First-principles data

- ScSbS₃ (space group #62): r2SCAN net magnetic moment μ 0.00 μ_B/atom
- LaScGe₂O₇ (space group #14): r2SCAN net magnetic moment μ 0.00 μ_B/atom
- Ca2Ge2As3P (space group C2): r²SCANh net magnetic moment μ 0.00 μ_B/atom
- Li₂MnPt₉ (space group #123): r2SCAN net magnetic moment μ 0.00 μ_B/atom
- Sr₃Al₂Si₂ (space group #71): PBEsol net magnetic moment μ 0.00 μ_B/atom
- Na5TaO5 (space group C2/c): r2SCAN net magnetic moment μ 0.00 μ_B/atom
- Sc5Ni2 (space group C2/c): r2SCAN net magnetic moment μ 0.00 μ_B/atom
- Hf₂InP (space group #194): r²SCAN+rVV10 net magnetic moment μ 0.00 μ_B/atom
- Ti3Zn2Ga (space group Cmmm): r2SCAN net magnetic moment μ 0.00 μ_B/atom
- MgBe₂Se₃ (space group #36): HSEsol net magnetic moment μ 0.00 μ_B/atom
- Sc₂SO₆ (space group #19): r2SCAN net magnetic moment μ 0.00 μ_B/atom
- Hg₂ZnSe₃ (space group #9): HSE06 net magnetic moment μ 0.00 μ_B/atom
- BaLa₃Se₄ (space group #194): r²SCAN+rVV10 net magnetic moment μ 0.00 μ_B/atom
- Cu₃SbTe₄ (space group #12): r²SCAN+rVV10 net magnetic moment μ 0.00 μ_B/atom
- Hf₅NbC₆ (space group #12): r2SCAN net magnetic moment μ 0.00 μ_B/atom
- TcCo₂In₄ (space group #123): r2SCAN net magnetic moment μ 0.00 μ_B/atom